First-principles data

formula & space group & method & result \\
\hline
LaEuPd2As2 & P-3m1 & r2SCAN meta-GGA & mean Bader charge on lanthanum atoms 1.67 e; mean Bader charge on europium atoms 1.46 e; mean Bader charge on palladium atoms -0.64 e; mean Bader charge on arsenic atoms -0.93 e \\
LaAuS2 & C2/m & r²SCAN+rVV10 & ratio of bulk modulus to shear modulus 3.80; longitudinal speed of sound 3.11 km s⁻¹; transverse wave speed cT 1.37 km s⁻¹; average sound velocity 1.55 km s⁻¹; TD 153 K; κL,min 0.36 W m-1 K-1 \\
SrAg2InS4 & I-42m & r2SCAN meta-GGA & G-modulus 21.7 GPa; modulus of elasticity 57.5 GPa; ν 0.33; mass per unit volume 4.93 g/cc; bulk modulus B 51.6 GPa; universal elastic anisotropy index 0.78 \\
Y3Fe2Al4 & P-1 & r2SCAN meta-GGA & saturation magnetic polarisation Js 0.31 T; spin polarization at the Fermi level -10 % \\
Nb7Mn6 & R-3m & r2SCAN meta-GGA & G-modulus 72.6 GPa; modulus of elasticity 184 GPa; ν 0.27; mass per unit volume 7.98 g/cc; bulk modulus B 134 GPa; universal elastic anisotropy index 0.18 \\
C16H11NO2 & P-1 & r²SCAN+rVV10 & formation energy per atom -0.07 eV atom⁻¹ \\
C6H7NO3 & P2_1/m & r²SCAN+rVV10 & me* along b 2.7 m₀; conduction-band effective mass at 8° from [10−1] 2.9 m₀; conduction-band effective mass at 15° from [101] 3.7 m₀ \\
NiScAlO4 & Imma & r²SCAN+U & total magnetic moment per atom 0.00 μB per atom \\
orthorhombic KGdF4 & - & r2SCAN meta-GGA & volume 14.4 Å³ per atom \\
Mg6RhGa12 & R-3 & r2SCAN meta-GGA & interband imaginary permittivity ε″ at 3 eV 14; interband imaginary permittivity ε″ at 5 eV 3.6 \\
YBi2S4Cl & C2/m & r²SCAN+rVV10 & conduction-band effective mass 0.29 m₀ \\
Fe6CoIr5 & Immm & r2SCAN meta-GGA & first-neighbor distance r(Fe–Co) 2.54 Å; first-neighbor distance r(Fe–Ir) 2.56 Å \\
YPtAl2 & Cmcm & r2SCAN meta-GGA & compression modulus 104 GPa \\
Ni4Ge3Si & Pm & r2SCAN meta-GGA & CIE L* 79; a* value -1; CIELAB b* 6; CIELAB chroma C* 6 \\
TaNbRh2 & P4/mmm & r2SCAN meta-GGA & mean Bader charge on tantalum atoms 1.07 e; mean Bader charge on niobium atoms 1.04 e; mean Bader charge on rhodium atoms -1.06 e \\
YAsO3 & P21/m & r2SCAN meta-GGA & conduction-band effective mass at 21° from [101] 0.59 m₀; me* along b 0.70 m₀; conduction-band effective mass at 3° from [10−1] 1.3 m₀ \\